[r2SCAN] BaMnPtO6 in P312, no. 149, (11-20) surface plane, film 7.7 angstroms in thickness (remark: doubtful): net magnetic moment μ = 0.26 μB per atom